Calculated properties

## Zn3BeS2Se2 (R3m, no. 160)
PBEsol results
remark: without LO-TO splitting
ω_max(Γ): 582 1/cm

## W2Fe3P (P63/mmc)
SevenNet-0 (machine-learned potential) results
remark: without LO-TO splitting
ω_max(Γ): 374 1/cm

## Ni4Pt3 (Immm, no. 71)
MEAM (force field) results
remark: without LO-TO splitting
ω_max(Γ): 250 1/cm

## ZnRhRuV (F-43m, no. 216)
PBEsol results
remark: without LO-TO splitting
ω_max(Γ): 238 1/cm

## RuNi8 (I4/mmm)
PBEsol results
remark: without LO-TO splitting
ω_max(Γ): 281 1/cm

## Ga3NiBa (I4mm, no. 107)
SevenNet-l3i5 (machine-learned potential) results
remark: without LO-TO splitting
ω_max(Γ): 194 1/cm

## CuRhIrBa (R3m, no. 160)
PET-OMat-S (machine-learned potential) results
remark: without LO-TO splitting
ω_max(Γ): 203 1/cm

## Zn2Ag8Sc (C2/m, no. 12)
PET-OMAD-S (machine-learned potential) results
remark: without LO-TO splitting
ω_max(Γ): 236 1/cm

## InSbSe (Pm, no. 6)
rVV10 results
remark: without LO-TO splitting
ω_max(Γ): 197 1/cm

## Bi2Ti3HfP2 (P3m1, no. 156)
MACE-MPA-0 (machine-learned potential) results
remark: without LO-TO splitting
ω_max(Γ): 362 1/cm

## CrMo2VN4 (P-6m2, no. 187)
PBEsol results
remark: without LO-TO splitting
ω_max(Γ): 677 1/cm

## Zn4CdS3Se2 (I-4m2, no. 119)
PET-OMat-S (machine-learned potential) results
remark: without LO-TO splitting
ω_max(Γ): 303 1/cm

## GaCs3F6 (R-3, no. 148)
PBEsol results
remark: without LO-TO splitting
ω_max(Γ): 502 1/cm

## NiRu4Hf5 (P4/mmm, no. 123)
PBEsol results
remark: without LO-TO splitting
ω_max(Γ): 212 1/cm

## TiZr2Ge2 (P4/mbm, no. 127)
PBEsol results
remark: without LO-TO splitting
ω_max(Γ): 271 1/cm

## Cu4Ag5 (Fmm2, no. 42)
PET-OMat-S (machine-learned potential) results
remark: without LO-TO splitting
ω_max(Γ): 186 1/cm